{"compound": "one additional He atom incorporated in an amorphous Ti35Si22N43 matrix", "system": "in one cell, at the most stable site, with nearby atoms N 2.35, Ti 2.42, N 2.45, N 2.46, Si 2.57, N 2.61, Ti 3.02, Ti 3.07 Å away", "method": "r²SCAN", "remark": "a most stable site has a host atom moved to another place, and a lower one may have been missed; a learned potential made the glass", "lowest of the three local vibrational mode (LVM) frequencies of He in the frozen host [cm-1]": 173, "He vibrational frequency (host atoms fixed, middle of three modes) [cm-1]": 294, "vibrational frequency ν_max of He (highest of 3 modes, fixed host) [cm-1]": 527}